First-principles data

r2SCAN + T-matrix and Boltzmann transport run on diamond cubic silicon, substitutional In, charge -1, no free-carrier scattering, 1e20 defects/cm³ (remark: this method missed its lab check on dopants that give free carriers) finished: mean phonon-defect scattering rate from the force-constant change alone (1 THz) = 0.025 ns⁻¹, mean phonon-defect scattering rate from the force-constant change alone (1.5 THz) = 0.13 ns⁻¹, mean phonon-defect scattering rate from the force-constant change alone (2 THz) = 0.47 ns⁻¹, mean phonon-defect scattering rate from the force-constant change alone (3 THz) = 6.9 ns⁻¹, mean phonon-defect scattering rate from the force-constant change alone (4 THz) = 90 ns⁻¹, mean phonon-defect scattering rate from the force-constant change alone (6 THz) = 52 ns⁻¹
r2SCAN-D4//ωB97X-D3(BJ) run on H atom loss from gaseous H₂NCH₂CH₂NH₂ to form NH₂CHCH₂NH₂, parent molecule: ethylenediamine (remark: not checked against measurements) finished: bond dissociation energy at 0 K = 3.59 eV
r2SCAN+rVV10 run on bare CoSi2(111), ending in a Si-Co-Si trilayer, C atom (bonded to F and 2 C; one of 2 alike) of intact adsorbed hexafluorobutadiene, coverage 0.91 per nm² (remark: at best metastable, as a reacted form is lower) finished: bond length C-F = 1.34 Å, shortest bond length C-C = 1.34 Å, longest bond length C-C = 1.50 Å, height above the adsorbate-free surface's top heavy atom = 2.4 Å
LDA on rescaled PBEsol geometries run on TiN (titanium nitride) (Fm-3m, cubic), type-B close-packed step edge with a triangular microfacet on the N-terminated (111) face, unreconstructed, one layer high, from the vicinal (221) surface with terraces 8.6 Å wide, second lowest-energy edge termination in PBEsol at midway chemical potentials, whose least coordinated atom is N with 2 neighbours, with 0.33 more N atoms per period than the crystal and its terraces would have (remark: the same calculation in r2SCAN+rVV10 missed its lab check; may include a rearrangement that the flat terrace's cell can't make; the unreconstructed terrace may be unstable against steps) finished: step formation energy per period (chemical potentials midway between the pure elements' limits) = 2371 meV, step formation energy per length (chemical potentials midway between the pure elements' limits) = 801.9 meV/Å, step formation energy per period (Ti-rich, at pure Ti's chemical potential) = 3097 meV, step formation energy per period (N-rich, at pure N's chemical potential) = 1645 meV
r2SCAN+rVV10 run on polar orthorhombic (Pca21) HfO₂ with Lu on 6.25% of the cation sites and Ta on 6.25% of the cation sites, stress-free, one quasi-random Hf28Lu2Ta2O64 cell, uniform polarization reversal with the polar and spacer layers swapping roles (remark: this method missed its lab check; another path to the same state is lower; real films switch at far lower fields) finished: intrinsic coercive field from the path's steepest slope (forward) = 15.7 MV/cm, intrinsic coercive field from the path's steepest slope (backward) = 15.6 MV/cm
rev-vdW-DF2 run on Si-terminated tetragonal WSi₂(112) with one W atom 1.2 Å below the surface replaced by Ge, Ge relaxes off the site (remark: this method missed its lab check on pure metals; a host atom moved far off its site; metastable, as the impurity lies lower away from the site) finished: substitution energy (Ge taken from solid Ge, W returned to solid W) = 2.47 eV, segregation energy (from the like site 5.1 Å deep, negative if this site is favored) = -1.45 eV
ωB97X-D3(BJ) run on gaseous MnI(CO)3⁻, doublet, anion of: tricarbonyliodomanganese finished: highest Hirshfeld spin population on one carbonyl ligand = 0.04
r2SCAN+rVV10 run on polar orthorhombic (Pca21) Hf₀.₅Zr₀.₅O₂ with Sc on 6.25% of the cation sites and Ta on 6.25% of the cation sites, stress-free, one quasi-random Hf14Zr14Sc2Ta2O64 cell, single domain, axis 1 the long one and 3 along the polarization as counted from fluorite (remark: not checked against measurements) finished: elastic constant C11 = 385 GPa, elastic constant C22 = 400 GPa, elastic constant C33 = 388 GPa, elastic constant C23 = 129 GPa, elastic constant C13 = 111 GPa, elastic constant C12 = 149 GPa
transition-state theory on r2SCAN+rVV10 run on bare Pt(111), tetrakis(dimethylamido)hafnium adsorbed on a full inhibitor layer of trimethoxy(propyl)silane (bound by Si(nPr)(OMe)3 → SiC6H15O3* + ½ H2; 1.8 per nm²), 1.67 nm² cell (remark: not checked against measurements; with estimated vibrations) finished: log10 of the rate constant of molecular desorption in s⁻¹ (150 °C) = 10.8
r2SCAN with a full core hole run on a-In–Ga–Zn–O with cation ratio In:Ga:Zn = 4:1:1, O atom (neighbours Zn at 1.98 Å (which has 5 O), In at 2.13 Å (4 O), In at 2.16 Å (6 O), In at 2.22 Å (6 O); 2.96 Å from the defect) at an O vacancy (charge 0; the missing O was bonded to 2 In, 1 Ga and 1 Zn; nearest metals Ga at 1.3 Å, In at 2.0 Å, In at 2.4 Å, Zn at 2.5 Å and In at 3.5 Å), 1 eV broadening, energy scale calibrated to ZnO's measured peak (remark: such values missed their lab check; a learned potential made the glass) finished: peak energy of the O K-edge absorption (5th of 6 peaks) = 541.5 eV, peak energy of the O K-edge absorption (6th of 6 peaks) = 543.4 eV
PBE0-D3(BJ) on r2SCAN+rVV10 geometries run on amorphous Al2O3, reaction Al-O + NH3 → Al-NH2 + H-O of one molecule with one Al-O bond, at one 1.77 Å bond picked as typical, with the attacked Al bonded to 4 O, and the leaving O to 3 Al at angles of 115° and 118° to the bond (remark: barely checked against measurements; a learned potential made the glass; other bonds change too; probably about 0.2 eV too low, to judge by coupled cluster on molecules; the search is unsure in glasses with a metal; the attacked bond doesn't fully break; a higher saddle may lie on the way) finished: transition-state energy (relative to the free gas and the empty glass) = 2.26 eV
harmonic transition-state theory on RPBE//rev-vdW-DF2 run on WOF₂(a) → WF₂(a) + O(a) on the W(110) facet (remark: the barrier may be too low, as DFT didn't follow the whole path) finished: log10 of the forward rate constant in s⁻¹ (200 °C) = 7.6, log10 of the forward rate constant in s⁻¹ (300 °C) = 8.4, log10 of the forward rate constant in s⁻¹ (400 °C) = 9.0, log10 of the backward rate constant in s⁻¹ (300 °C, per site at unit coverages) = 5.1, log10 of the reaction probability per collision from the gas (300 °C) = 0.0